Calculated properties

formula & symmetry & system & theory & calculated band gap [eV] \\
\hline
Sn2Sr2Se3Te3 & Cm & - & DFT (PBEsol) & 0.00 \\
Ga2Bi2As3Br3 & - & two-dimensional structure & r²SCAN+rVV10 & 1.10 \\